Simulation summary

Within HSE06, Zn on Ga's site next to a vacancy of Ga in InGaZnO4 (space group P2/m) (with its cations ordered, net spin 4 μB at charge +2 and 3 μB at charge +1) (remark: the same atoms are lower as another defect; from an extrapolated curve; such barriers missed their lab check, and real ones can be far lower) is found to have an Eb,n (classical, CC diagram, q = +2 before capture) of 1.26 eV, a Marcus barrier for electron capture in charge state +2 of 1.49 eV and a hole capture barrier from Marcus theory (initial charge state +1) of 0.12 eV.
Within DD-r2SCAN, calcium on the hafnium site neighboring hydrogen in an interstitial position in monoclinic HfO2 (total magnetization (μB): 1 for q = -2, 0 for q = -3, metastable minimum for q = -2) (remark: one charge is never the lowest (negative U); the pair isn't bound at some charges; the host also self-traps holes; such barriers missed their lab check, and real ones can be far lower) is found to have a hole capture barrier Eb (classical, CCD, initial charge state q = -3) of 0.98 eV and a hole capture barrier from Marcus theory (initial charge state -3) of 0.27 eV.
Iron on the hafnium site in ordered Hf0.5Zr0.5O2 (space group Pc, #7) (total magnetization (μB): 4 for q = +2, 5 for q = +1, metastable minimum for q = +1) was studied in DD-r2SCAN (remark: the same atoms are lower as another defect; a lower electronic state was found; the carrier changes its orbital on the way; the host also self-traps holes; from an extrapolated curve; such barriers missed their lab check, and real ones can be far lower), where its hole capture barrier Eb (classical, CCD, initial charge state q = +1) equals 0.03 eV and its hole capture barrier from Marcus theory (initial charge state +1) equals 0.06 eV.
Gold on the zinc site in zinc blende SeZn (space group F-43m, #216) (N↑ − N↓ equivalent to 1 μB at q = 0 and 0 μB at q = -1) was studied in HISS (remark: from an extrapolated curve; such barriers missed their lab check, and real ones can be far lower), where its hole capture barrier Eb (classical, CCD, initial charge state q = -1) equals 0.43 eV.
Within DD-r2SCAN, rhenium on the magnesium site in rock salt MgO (N↑ − N↓ equivalent to 3 μB at q = +2 and 2 μB at q = +1) (remark: the carrier changes its orbital on the way; from an extrapolated curve; such barriers missed their lab check, and real ones can be far lower) is found to have an Eb,n (classical, CC diagram, q = +2 before capture) of 1.37 eV.
Arsenic at a substitutional site neighboring nitrogen in an interstitial position in c-Si (N↑ − N↓ equivalent to 0 μB at q = +2 and 1 μB at q = +1) was studied in HISS (remark: one charge is never the lowest (negative U); the pair isn't bound at some charges; such barriers missed their lab check, and real ones can be far lower), where its hole capture barrier Eb (classical, CCD, initial charge state q = +1) equals 0.08 eV and its hole capture barrier from Marcus theory (initial charge state +1) equals 0.11 eV.
Within HISS, Si on Ge's site next to a vacancy of Ge in diamond-cubic Ge (space group Fd-3m) (net spin 0 μB at charge 0 and 1 μB at charge -1, in a metastable form at charge -1) (remark: the spin is unsure; a lower electronic state was found; the pair isn't bound at some charges; from an extrapolated curve; such barriers missed their lab check, and real ones can be far lower) is found to have an Eb,n (classical, CC diagram, q = 0 before capture) of 0.91 eV and a hole capture barrier Eb (classical, CCD, initial charge state q = -1) of 0.07 eV.
Fluorine in an interstitial position in bixbyite In2O3 (space group Ia-3, #206) (N↑ − N↓ equivalent to 1 μB at q = 0 and 0 μB at q = -1) was studied in HSE06 (remark: one vibration describes it poorly; such barriers missed their lab check, and real ones can be far lower), where its Eb,n (classical, CC diagram, q = 0 before capture) equals 0.00 eV.